Simulation summary

Compound  Symmetry  Case  Theory  Remark  Orientationally averaged effective hole mass (harmonic average) [m_0]
Cs2 Ni1 Rh2 S4  #67  -  PBEsol  doubtful: the gap is so narrow that the bands may be inverted  1.077
Br4 Na2 Sn1  #65  -  PBEsol  doubtful  1.321
Ge5 Si2  #160  at 3 gigapascals  LAK  -  0.147
C8H5ClN4  #2  at 4.5 gigapascals  vdW-DF3-opt2  doubtful: the cell isn't fully relaxed  1.158
BaPbScNbO6  R3  -  SOGGA  doubtful  2.682
C3H7PO2  #2  at 2 gigapascals  r2SCAN+D3(BJ)  -  1.845
In2 O5 Zn2  #164  in the Sc2Zn2O5 lattice  r2SCAN+rVV10  -  1.614
B1 N4 Sb1 Si1  #146  -  rVV10  -  1.546